| crystal | space group | case | theory | remark | result |
|---|---|---|---|---|---|
| CaCoGe | P4/nmm | at 6 GPa | DFT-r2SCAN | - | volumetric strain -7.273 % |
| Mn$_{5}$CuGe$_{2}$ | Amm2, orthorhombic | -2% [010] uniaxial strain | DFT-r2SCAN | - | lattice parameter a 4.435 Å; unit-cell parameter b 5.253 Å; length of lattice vector c 9.438 Å; mass density 7.304 g/cm3; mean nearest-neighbor separation 2.618 Å; minimum first-shell coordination distance d$_{min}$ of Ge 2.626 Å |
| MnCu2TeO6 | R3 | - | AM05 | - | total magnetic moment per atom 0.29 μB per atom |
| InGaB$_{2}$As$_{4}$ | Cm, monoclinic | - | r²SCAN-L | - | E$_{form}$ -0.03 eV/atom |
| Co$_{7}$CuN$_{2}$ | P4/mmm, tetragonal | - | SevenNet-l3i5 (machine-learned potential) | without LO-TO splitting | highest-frequency Γ mode without LO–TO splitting 713 cm-1 |
| Li$_{3}$SbO$_{4}$ | I4/mmm, tetragonal | - | RPA@r²SCAN | - | E$_{form}$ -1.99 eV/atom |
| TiRuRhAl | F-43m | -2.4% biaxial strain in the (110) plane | MS0 | - | elastic strain energy 25.97 meV atom⁻¹; average in-plane stress (tensile positive) -12.77 GPa |
| FrRb$_{2}$TaTe$_{4}$ | P-42m, tetragonal | P222 atomic arrangement with 67% mixed pairs | PET-MAD-S 1.6 (machine-learned potential) | - | E$_{form}$ -0.96 eV/atom |